* InGa6P3As4 (R3m), +3% biaxial strain in the (0001) plane: PBEsol calculated E_g 0.30 eV